Calculations on O at the Sb position (OSb) in aluminum antimonide (AlSb) [F-43m, No. 216] (charge +1, O relaxed off the site, no free-carrier scattering, 1e20 defects/cm³) with PBEsol (partly with r²SCAN force constants) + T-matrix and Boltzmann transport (remark: the same calculation in r2SCAN missed its lab check on dopants that give free carriers; the defect's scattering is probably a little low) yield a relative reduction in κph (300 K) of 74 % and a defect-induced thermal resistivity at 300 K of 68 m K/kW.

With r²SCAN + T-matrix and Boltzmann transport, we obtain for Re on Si's site in 3C-SiC [F-43m] (charge +1, 2 unpaired electrons, no free-carrier scattering, 1e20 defects/cm³) (remark: this method missed its lab check on dopants that give free carriers; the defect's scattering is probably a little low; leaves out scattering by the defect's spin or reorientation) a relative reduction in κph (300 K) of 66 % and a defect-induced thermal resistivity at 300 K of 3.9 m K/kW.